Computed values

| compound | symmetry | system | functional | remark | defect formation energy [eV] |
|---|---|---|---|---|---|
| SrLaCuTe3 | P-1 | neutral Cu-on-La antisite, 36-atom cell, from the pure elements | hybrid DFT (HSE06) | doubtful: it includes the strain energy of another functional's geometry | 6.16 |
| In₃AlAs₃Sb | Pm, no. 6 | Al(In)⁰ defect (next to 4 As), 32-atom cell, from the pure elements | DFT (r2SCAN) | - | -0.31 |
| ordered Si₀.₅Ge₀.₄Sn₀.₁ | C2, no. 5 | Va(Sn)⁰ defect, 40-atom cell, from the pure elements | rev-vdW-DF2 | doubtful: it includes the strain energy of another functional's geometry | 2.81 |
| Cs₂TeI₄ | I4/mmm, no. 139 | Va(Cs)⁰ defect, 28-atom cell, from the pure elements | DFT (r2SCAN) | - | 4.07 |
| Fe2NiGa | F-43m | neutral Ga-on-Ni antisite, 32-atom cell, from the pure elements | rev-vdW-DF2 | doubtful: it includes the strain energy of another functional's geometry | 0.88 |
| Th3P4-type La₃Te₄ | - | Va(Te)⁰ defect, 28-atom cell, Te-rich | hybrid DFT (HSE06) | doubtful: it includes the strain energy of another functional's geometry | 3.35 |
| Be12Au | I4/mmm | neutral H interstitial, 52-atom cell, Au-rich | DFT (r2SCAN) | - | 1.24 |
| Ge₂BiInTe₅ | P3m1, no. 156 | Ge(In)⁰ defect, 36-atom cell, from the pure elements | MACE-MPA-0 (machine-learned potential) | doubtful: it includes the strain energy of another functional's geometry | 0.32 |
| HgTl₂SnI₄ | C2/m, no. 12 | Iᵢ⁰ defect, 24-atom cell, from the pure elements | DFT (r2SCAN) | - | 0.14 |
| FeCuO₃ | R3̄, no. 148 | Feᵢ⁰ defect, 40-atom cell, from the pure elements | DFT (PBEsol) | not the ground state | -0.01 |
| Li₄Mg₂SiGe | Cmm2, no. 35 | Fᵢ⁰ defect, 32-atom cell, from the pure elements | SevenNet-l3i5 (machine-learned potential) | - | -3.90 |
| ordered Sn₀.₂₅Ge₀.₁₂₅Si₀.₆₂₅ | Cmm2, no. 35 | Si(Ge)⁰ defect, 32-atom cell, from the pure elements | DFT (LDA) | doubtful: it includes the strain energy of another functional's geometry | 0.12 |
| Pt₃Cu₂Al₁₀ | C2/m, no. 12 | Va(Cu)⁰ defect, 45-atom cell, from the pure elements | PET-OMAD-S (machine-learned potential) | - | 1.49 |
| SrLa₂Bi₉ | P4/mmm, no. 123 | Va(Bi)⁰ defect (site 3 of 4), 24-atom cell, from the pure elements | DFT (PBEsol) | - | 1.01 |
| Ba₄Bi₂S | C2/m, no. 12 | Sᵢ⁰ defect, 28-atom cell, from the pure elements | DFT (r2SCAN) | - | -2.02 |
| Nb₄W₃ | P1, no. 1 | W(Nb)⁰ defect (site 2 of 4), 35-atom cell, W-rich | DFT (r2SCAN) | - | -0.13 |
| Sc₃Zr₃FeBi₂ | P6̄2m, no. 189 | Va(Sc)⁰ defect, 27-atom cell, from the pure elements | MACE-MPA-0 (machine-learned potential) | - | 1.81 |
| CuGeAsSe | R3m | neutral Cu-on-As antisite, 28-atom cell, from the pure elements | optPBE-vdW | doubtful: it includes the strain energy of another functional's geometry | 0.68 |
| Ba₃Fe₂O₅Te | P4/mmm, no. 123 | Va(O)⁰ defect (site 1 of 2), 33-atom cell, from the pure elements | DFT (PBEsol) | not the ground state | 2.60 |
| HfIrGe | P6₃mc, no. 186 | Va(Hf)⁰ defect, 36-atom cell, from the pure elements | SevenNet-l3i5 (machine-learned potential) | - | 3.08 |
| RbKMgH₄ | I4mm, no. 107 | Va(K)⁰ defect, 63-atom cell, from the pure elements | DFT (PBEsol) | - | 3.12 |
| Ca₂SnS₄ | Ama2, no. 40 | Va(Sn)⁰ defect, 28-atom cell, from the pure elements | optB88-vdW | doubtful: it includes the strain energy of another functional's geometry | 3.38 |
| HfTi₂C | Cmmm, no. 65 | Va(Ti)⁰ defect, 36-atom cell, from the pure elements | DFT (r2SCAN) | - | 4.12 |
| Ru2Co3NiAl6 | Pmmm | neutral C interstitial, 24-atom cell, from the pure elements | DFT (r2SCAN) | - | 2.75 |
| Hf₃NbAl₈ | R3m, no. 160 | Nb(Al)⁰ defect (site 2 of 4), 48-atom cell, from the pure elements | DFT (PBEsol) | - | 0.60 |
| Hf6PtAl2 | P-62m | neutral H interstitial, 27-atom cell, from the pure elements | r2SCAN+SOC | doubtful: it includes the strain energy of another functional's geometry | -0.75 |
| Pd₃Ni₂ | C2/c, no. 15 | Ni(Pd)⁰ defect (next to 6 Ni and 6 Pd), 30-atom cell, Pd-rich | PET-OMat-S (machine-learned potential) | - | 0.02 |
| TiMoSeTe3 | P3m1 | neutral Ti vacancy (site 2 of 2), 36-atom cell, from the pure elements | TM | doubtful: it includes the strain energy of another functional's geometry | 3.41 |
| InGa5Sb6 | P3m1 | neutral Ga vacancy (site 3 of 5), 48-atom cell, from the pure elements | vdW-DF-cx | doubtful: it includes the strain energy of another functional's geometry | 1.73 |
| AuCu5Sn4 | P1 | neutral Cu vacancy (next to 4 Cu and 6 Sn), 30-atom cell, from the pure elements | DFT (r2SCAN) | - | 0.17 |
| TaW₃N₄ | Pmm2, no. 25 | Hᵢ⁰ defect, 32-atom cell, from the pure elements | DFT (PBEsol) | - | 1.65 |
| ScRh₄Ga₃ | R3̄m, no. 166 | Va(Ga)⁰ defect (14-fold site), 32-atom cell, from the pure elements | PET-MAD-S 1.6 (machine-learned potential) | - | 2.14 |